DFT results

Ba2SrCu6Al3 [C2/m] by rMS-RPBEl => formation energy -0.19 eV per atom
Al$_{2}$As$_{3}$In$_{2}$Sb [R3m], uniaxially strained by +3% along [1$\bar{1}$00], zero transverse strain by r2SCAN (remark: without LO-TO splitting) => highest zone-center phonon frequency 353 cm⁻¹
Ba3SrZn2As2Sb2 [Pm] by r2SCAN+SOC => volume 34.3 Å³ per atom
BMn$_{2}$ [I4/mcm] by HSE06 => lowest optical phonon at the zone centre (negative if imaginary) -86.44 cm⁻¹
CN$_{4}$Ta$_{3}$V$_{2}$ [P3m1] by SCAN => calculated band gap 0.00 eV
Ba$_{2}$GaO$_{6}$Ta [Fm$\bar{3}$m] by r2SCAN+rVV10 => formation energy -3.09 eV per atom
ZrMn2As2 [I4/mmm] by TPSS => density of states within about 0.2 eV of the Fermi level 0.741 states/eV per atom, spin polarisation near the Fermi level 20.15 %, largest spin moment on one atom 2.590 μB
Al$_{2}$InO$_{6}$Sc [P$\bar{3}$m1] by DD-RSH-CAM => calculated smallest direct gap 6.264 eV